DFT results

formula; space group; functional; calculated density [g/cm³]; decomposition energy ΔEd (compound minus competing phases) [meV atom⁻¹]; E_coh [eV atom⁻¹]
potassium hexafluoroniobate; R-3, no. 148; PBE; 2.09; -64; 5.04